With rev-vdW-DF2, we obtain for Al(CH3)3Cl* → Al(CH3)3* + Cl* on the Al-terminated NiAl(100) surface (remark: this method puts whole depositions too far uphill; a bond is so stretched that an adsorbate may be little more than its pieces) a reaction energy relative to isolated adsorbed species, without coadsorbate interactions of -0.22 eV.

With rev-vdW-DF2, we obtain for HCHO* → HCO* + H* on Cp-precovered Ir(111) (1.9 Cp/nm²) (slab cell with a surface area of 1.61 nm²) (remark: not checked against measurements; the layer has a lower arrangement that the search missed) a reaction energy relative to isolated adsorbed species, without coadsorbate interactions of -0.58 eV.